LDA run on HfOI2 (R3m), at 1.5 GPa finished: atomic volume = 21.9 Å³/atom
SCAN run on InAl4As4Sb (R3m) finished: hole effective mass mh* harmonically averaged over directions = 0.250 m_0